{"compound": "alpha-PbO2-type GeO₂", "space_group": "Pbcn", "method": "r2SCAN", "total magnetic moment per atom [μB/atom]": 0.0}
{"compound": "Se1 Te2 Zn3(010) slab", "space_group": "Cc", "method": "r²SCAN+rVV10", "surface energy per unit area [J m⁻²]": 0.5}
{"compound": "Mn3GaN", "space_group": "Pm-3m", "method": "PBEsol+DMFT at 600 K with a fixed double counting", "DMFT magnetic-ion character of the band-edge states (lesser of the two edge values, 0 if there is no gap or a broad band defines it) [%]": 0.00, "DMFT average long-lived local moment per Mn atom [μ_B]": 2.95}
{"compound": "Li3Cu13", "space_group": "Amm2", "method": "r2SCAN", "K0 [GPa]": 118}